{"formula": "MgPb₂S₃", "sg": "I4/mmm", "xc": "MACE-MPA-0 (machine-learned potential)", "elastic tensor component C44 [GPa]": 2.71, "isotropic Poisson ratio (VRH)": 0.332}
{"formula": "CuRbF₆", "sg": "R-3", "case": "in the unit cell of CsCuF₆", "xc": "HSE06", "elastic tensor component C44 [GPa]": 4.02, "isotropic Poisson ratio (VRH)": 0.305, "longitudinal sound velocity vl (polycrystalline) [km s⁻¹]": 1.639, "transverse elastic wave velocity in the polycrystal [km s⁻¹]": 0.869, "elastic Debye temperature θD [K]": 110.3}
{"formula": "ReNi₄", "sg": "I4/m", "xc": "PET-OMat-S (machine-learned potential)", "elastic tensor component C44 [GPa]": 154.3, "isotropic Poisson ratio (VRH)": 0.303, "longitudinal sound velocity vl (polycrystalline) [km s⁻¹]": 5.575, "transverse elastic wave velocity in the polycrystal [km s⁻¹]": 2.963, "elastic Debye temperature θD [K]": 437.0}
{"formula": "Mn7Co", "sg": "I4/mmm", "xc": "SevenNet-0 (machine-learned potential)", "elastic tensor component C44 [GPa]": 92.37, "isotropic Poisson ratio (VRH)": 0.398, "longitudinal sound velocity vl (polycrystalline) [km s⁻¹]": 6.127, "transverse elastic wave velocity in the polycrystal [km s⁻¹]": 2.522, "elastic Debye temperature θD [K]": 384.6}
{"formula": "LiRu₃Y₂", "sg": "R-3m", "xc": "PET-OMat-S (machine-learned potential)", "elastic tensor component C44 [GPa]": 26.56, "isotropic Poisson ratio (VRH)": 0.408, "longitudinal sound velocity vl (polycrystalline) [km s⁻¹]": 4.391, "transverse elastic wave velocity in the polycrystal [km s⁻¹]": 1.728, "elastic Debye temperature θD [K]": 223.1}
{"formula": "BiZnCsBr₆", "sg": "P-31c", "xc": "PET-MAD-S 1.6 (machine-learned potential)", "elastic tensor component C44 [GPa]": 5.93, "isotropic Poisson ratio (VRH)": 0.357, "longitudinal sound velocity vl (polycrystalline) [km s⁻¹]": 2.465, "transverse elastic wave velocity in the polycrystal [km s⁻¹]": 1.163, "elastic Debye temperature θD [K]": 114.2}
{"formula": "Fr2HfH6", "sg": "P-3m1", "xc": "PET-MAD-S 1.6+D3(BJ) (machine-learned potential)", "elastic tensor component C44 [GPa]": 8.70, "isotropic Poisson ratio (VRH)": 0.294, "longitudinal sound velocity vl (polycrystalline) [km s⁻¹]": 1.994, "transverse elastic wave velocity in the polycrystal [km s⁻¹]": 1.077, "elastic Debye temperature θD [K]": 129.4}
{"formula": "Ni₂Pd₅Sb", "sg": "I4/mmm", "xc": "PET-OMat-S (machine-learned potential)", "elastic tensor component C44 [GPa]": 68.64, "isotropic Poisson ratio (VRH)": 0.377, "longitudinal sound velocity vl (polycrystalline) [km s⁻¹]": 4.452, "transverse elastic wave velocity in the polycrystal [km s⁻¹]": 1.978, "elastic Debye temperature θD [K]": 270.4}
{"formula": "Sn₃ZrS₇Se", "sg": "R3m", "xc": "MACE-MPA-0 (machine-learned potential)", "elastic tensor component C44 [GPa]": 18.41, "isotropic Poisson ratio (VRH)": 0.242, "longitudinal sound velocity vl (polycrystalline) [km s⁻¹]": 3.911, "transverse elastic wave velocity in the polycrystal [km s⁻¹]": 2.282, "elastic Debye temperature θD [K]": 258.8}
{"formula": "Co₃Ta", "sg": "I4/mmm", "case": "in the unit cell of TaIr₃", "xc": "MACE-MPA-0 (machine-learned potential)", "elastic tensor component C44 [GPa]": 60.34, "isotropic Poisson ratio (VRH)": 0.248, "longitudinal sound velocity vl (polycrystalline) [km s⁻¹]": 3.699, "transverse elastic wave velocity in the polycrystal [km s⁻¹]": 2.140, "elastic Debye temperature θD [K]": 285.9}
{"formula": "Au₅Co", "sg": "P4/mmm", "xc": "EAM (force field)", "elastic tensor component C44 [GPa]": 49.24, "isotropic Poisson ratio (VRH)": 0.408, "longitudinal sound velocity vl (polycrystalline) [km s⁻¹]": 3.463, "transverse elastic wave velocity in the polycrystal [km s⁻¹]": 1.367, "elastic Debye temperature θD [K]": 183.0}
{"formula": "TlSr₃", "sg": "P4/mmm", "case": "in the unit cell of Sr₃Al", "xc": "PET-OMat-S (machine-learned potential)", "elastic tensor component C44 [GPa]": 11.72, "isotropic Poisson ratio (VRH)": 0.234, "longitudinal sound velocity vl (polycrystalline) [km s⁻¹]": 2.659, "transverse elastic wave velocity in the polycrystal [km s⁻¹]": 1.566, "elastic Debye temperature θD [K]": 148.1}
{"formula": "Li₆AsBi", "sg": "P-6m2", "xc": "PET-OMat-S+D3(BJ) (machine-learned potential)", "elastic tensor component C44 [GPa]": 19.31, "isotropic Poisson ratio (VRH)": 0.159, "longitudinal sound velocity vl (polycrystalline) [km s⁻¹]": 4.282, "transverse elastic wave velocity in the polycrystal [km s⁻¹]": 2.728, "elastic Debye temperature θD [K]": 346.4}
{"formula": "Hf4NbCN4", "sg": "R3m", "xc": "MACE-MPA-0 (machine-learned potential)", "elastic tensor component C44 [GPa]": 162.6, "isotropic Poisson ratio (VRH)": 0.279, "longitudinal sound velocity vl (polycrystalline) [km s⁻¹]": 6.122, "transverse elastic wave velocity in the polycrystal [km s⁻¹]": 3.388, "elastic Debye temperature θD [K]": 495.6}
{"formula": "Bi₂ScNaO₆", "sg": "R3", "xc": "SevenNet-0 (machine-learned potential)", "elastic tensor component C44 [GPa]": 39.33, "isotropic Poisson ratio (VRH)": 0.306, "longitudinal sound velocity vl (polycrystalline) [km s⁻¹]": 4.516, "transverse elastic wave velocity in the polycrystal [km s⁻¹]": 2.388, "elastic Debye temperature θD [K]": 325.8}
{"formula": "BiCuO₂", "sg": "P6₃/mmc", "xc": "MACE-MPA-0 (machine-learned potential)", "elastic tensor component C44 [GPa]": 14.87, "isotropic Poisson ratio (VRH)": 0.380}